Q: What does HSE06+D3 give for monoclinic Ag2CdSiTe4 (#7)?
A: The volume is 30 Å³ per atom.

Q: What does GGA-PBEsol give for hexagonal ScZr2 (#191)?
A: The volume is 22 Å³ per atom.

Task: estimate the r²SCAN result for orthorhombic Co2Ni (#62).
Answer: volume 11 Å³ per atom

Q: What does r²SCAN give for triclinic ZrMo6S8 (#1)?
A: The volume is 19 Å³ per atom.